{"compound": "trigonal BaCaAu2Ag2", "space_group": "P-3m1, #164", "method": "HSE06 hybrid DFT", "lowest ω_opt(Γ) (< 0 if imaginary) [cm⁻¹]": 42.86}
{"compound": "rhombohedral Sr2Pd3In", "space_group": "R-3m, #166", "method": "DFT (PBEsol)", "lowest ω_opt(Γ) (< 0 if imaginary) [cm⁻¹]": 63.93}
{"compound": "fluorite-type barium fluoride", "system": "(110)-plane biaxial strain: -1.6%", "expt.": "unstrained BaF2 (Fm-3m): thermal conductivity = 11.3 W/(m K) (single crystal, 303 K)", "method": "r2SCAN meta-GGA", "lowest ω_opt(Γ) (< 0 if imaginary) [cm⁻¹]": 188.5, "orientation-averaged phonon thermal conductivity at room temperature [W m⁻¹ K⁻¹]": 9.525, "direction-averaged lattice contribution to the thermal conductivity at room temperature with every element isotopically pure [W m⁻¹ K⁻¹]": 9.558}
{"compound": "PbHg2S3", "space_group": "Cc", "method": "DFT (PBEsol)", "remark": "doubtful: the cell's symmetry or starting geometry may have kept it from a lower structure", "lowest ω_opt(Γ) (< 0 if imaginary) [cm⁻¹]": 16.30}
{"compound": "tetragonal CaCuPtSi2", "space_group": "I-4m2, #119", "system": "(001)-plane biaxial strain: +1.2%", "method": "HSEsol", "lowest ω_opt(Γ) (< 0 if imaginary) [cm⁻¹]": 84.82}
{"compound": "tetragonal Al2SnSe", "space_group": "I-42d, #122", "system": "(110)-plane biaxial strain: +1%", "method": "DFT (PBEsol)", "lowest ω_opt(Γ) (< 0 if imaginary) [cm⁻¹]": 61.35}
{"compound": "orthorhombic Sc2GaP", "space_group": "Cmcm, #63", "method": "DFT (PBEsol)", "lowest ω_opt(Γ) (< 0 if imaginary) [cm⁻¹]": 78.66}
{"compound": "trigonal BaInGeH", "space_group": "P3m1, #156", "method": "vdW-DF3-opt2", "lowest ω_opt(Γ) (< 0 if imaginary) [cm⁻¹]": 90.75}
{"compound": "Hf6N2O", "space_group": "P-31m", "system": "at 7.5 GPa", "method": "DFT (PBEsol)", "lowest ω_opt(Γ) (< 0 if imaginary) [cm⁻¹]": 101.6}
{"compound": "monoclinic NbW2S4Te2", "space_group": "Cm, #8", "system": "under 4.5 GPa pressure", "method": "rVV10", "lowest ω_opt(Γ) (< 0 if imaginary) [cm⁻¹]": 79.97}
{"compound": "cubic boron phosphide", "system": "+1.5% shear, axes [110] and [001]", "method": "AM05", "lowest ω_opt(Γ) (< 0 if imaginary) [cm⁻¹]": 822.0}
{"compound": "tetragonal HfCoCuSi2", "space_group": "I-4m2, #119", "method": "MACE-MPA-0 (machine-learned potential)", "lowest ω_opt(Γ) (< 0 if imaginary) [cm⁻¹]": 101.3}